First-principles data

formula & case & method & remark & initial-state term of ΔEB(C 1s) relative to C attached to 4 H in CH4 gas [eV] \\
\hline
Si(100)-(2×1):H with H–Si–Si–H dimers & C atom (in C5H7CuO2; bonded to O and 2 C; one of 2 alike) of the adsorbed product of the step Si-H* + Cu(acac)2 → Si-Cu(acac)* + Hacac, at a coverage of 0.85/nm² & r²SCAN ΔSCF on r²SCAN+rVV10 geometries & not checked against measurements; the product may have lower forms & 3.18 \\